{"compound": "non-crystalline In–Ga–Zn oxide with [In]:[Ga]:[Zn] = 2:1:2", "system": "O atom (bonded to 3 In and 1 Zn at 2.02 to 2.23 Å), defect-free, melt-quenched sample 2", "method": "LAK on r2SCAN geometries", "remark": "such values missed their lab check; a learned potential made the glass", "¹⁷O C_Q [MHz]": -1.70}
{"compound": "Mo₃B₂", "space_group": "P4/mbm, #127", "system": "J ∥ [001] on (100), single crystal, Fuchs-Sondheimer-type diffuse surfaces with p = 0", "method": "r2SCAN + a Boltzmann size-effect model", "remark": "not checked against measurements; its bulk resistivity comes from a calculation that missed its lab check", "thin-film resistivity at 295 K and 5 nm thickness [micro-ohm cm]": 39.8, "thin-film resistivity at 295 K and 10 nm thickness [micro-ohm cm]": 33.4, "thin-film resistivity at 295 K and 20 nm thickness [micro-ohm cm]": 30.2}
{"compound": "conversion of adsorbed CH₂C and adsorbed oxygen into adsorbed CHC and adsorbed OH on Ni(111)", "method": "harmonic transition-state theory on rev-vdW-DF2", "remark": "this method missed its lab check on barriers", "log₁₀(k_1/s⁻¹), forward step, per site with θ = 1 for each adsorbed reactant, T = 200 °C": 0.0, "log₁₀(k_1/s⁻¹), forward step, per site with θ = 1 for each adsorbed reactant, T = 300 °C": 2.4, "log₁₀(k_1/s⁻¹), forward step, per site with θ = 1 for each adsorbed reactant, T = 400 °C": 4.0, "log10(k_rev/s⁻¹) at 300 °C, per site at unit coverages": 3.6}
{"compound": "single Re atom on freestanding monolayer 1H-MoS₂ with an O_S substitutional defect in the upper face", "system": "adsorbed state reached from the upper face, periodic substrate layer of 81 atoms", "method": "r2SCAN+rVV10", "HOMO energy referenced to vacuum at the atom-bearing face [eV]": -5.24, "E_LUMO − E_vac (atom side) [eV]": -4.67}
{"compound": "the gas-phase dissociative electron attachment e⁻ + SbCl2(SH) → SbCl2⁻ + SH", "method": "r2SCAN-D4//ωB97X-D3(BJ)", "remark": "not checked against measurements; a ground state's spin is unsure", "thermochemical threshold at 0 K [eV]": 0.81}
{"compound": "cyclo-SiSiSi adsorption structure on Ru(101̄5)", "method": "rev-vdW-DF2", "remark": "an adsorbate's atoms are at most weakly bonded to each other", "Bader charge on the adsorbate (net) [e]": 0.84, "ΔΦ upon adsorption (1 adsorbate per 1.35 nm²) [eV]": 0.11, "highest harmonic vibrational frequency of the adsorbate [cm^-1]": 286}
{"compound": "gas-phase oxidative addition Rh(C2H4)Cp + HCl → RhH(C2H4)CpCl", "method": "ωB97X-D3(BJ)", "Rh partial charge in the first reactant (Hirshfeld scheme) [e]": 0.31, "reacting Cl-H bond distance in reactant 2 [Å]": 1.28, "Mayer bond order (MBO) of the reactive Cl–H bond in the second reactant": 0.99, "q(Cl) (Hirshfeld, second reactant) [e]": -0.13}
{"compound": "ferroelectric orthorhombic (Pca2_1) Hf₀.₅Zr₀.₅O₂(001) sandwiched between short-circuited Cu(001) electrodes", "system": "d = 8 cation planes, ordered cation sublattice, fcc Cu strained to be commensurate with the film, one domain, abrupt junctions, P referred to cubic fluorite and pointing toward higher plane numbers", "method": "r2SCAN+rVV10", "remark": "not checked against measurements", "layer-projected DOS at the Fermi energy, cation layer 1 [per eV per cation]": 0.054, "layer-projected DOS at the Fermi energy, cation layer 2 [per eV per cation]": 0.0036, "layer-projected DOS at the Fermi energy, cation layer 3 [per eV per cation]": 0.00024, "layer-projected DOS at the Fermi energy, cation layer 4 [per eV per cation]": 2.8e-05, "layer-projected DOS at the Fermi energy, cation layer 5 [per eV per cation]": 5.4e-05, "layer-projected DOS at the Fermi energy, cation layer 6 [per eV per cation]": 0.00079}
{"compound": "atomic Br/Co(0001), clean surface", "system": "adsorbate density 1.19 nm^-2", "method": "r2SCAN+rVV10", "Bader charge on the adsorbate (net, positive for electron loss) [e]": -0.46, "work function change upon adsorption [eV]": -0.12, "absolute net spin population of the adsorbate from Hirshfeld analysis [μ_B]": 0.09}
{"compound": "aqueous-phase reaction between HF and Sn(OH)₃(OSi(OH)₃) producing Si(OH)₄ and SnF(OH)₃", "system": "1 M undissociated species in pure water, implicit solvent only", "method": "PBE0-D3(BJ)/SMD//B3LYP-D4", "remark": "checked against only a few measurements; the continuum hydrates HF too weakly", "reaction free energy at 25 °C [kJ mol⁻¹]": -28.9}
{"compound": "beta-Si₃N₄", "system": "substitutional selenium impurity at the nitrogen site, charge -3, on the N site with 3 Si at 1.73 to 1.74 Å, atom: Se with 5 Si at 2.30 to 2.90 Å and 6 N at 2.67 to 2.93 Å, part of the defect", "method": "r2SCAN ΔSCF", "remark": "such values missed their lab check, which had only other elements", "ΔE_B(Se 3d) relative to Se_N (q = +1) [eV]": -4.70, "initial-state component of the Se 3d XPS chemical shift, referenced to selenium substituting for nitrogen in the +1 charge state [eV]": -4.29, "final-state screening term in ΔE_B(Se 3d) relative to Se_N(q = +1) [eV]": -0.41}
{"compound": "an intermediate of the gas-phase ligand exchange Ni(CH2CHCH2)Cp + AlI3 → NiCpI + Al(CH2CHCH2)I2", "system": "singlet, with both the old and the new bonds", "method": "ωB97M-V//ωB97X-D3(BJ)", "remark": "not checked against measurements", "ΔH_298 with respect to the isolated reactants [kJ mol⁻¹]": -93.1}